Simulation summary

Q: What does r²SCAN+U give for tetragonal MgNiO2 (magnesium nickel oxide) in P4/mmm?
A: The density is 5.20 g/cm3 and the E_compound − E_competing phases is -5 meV per atom.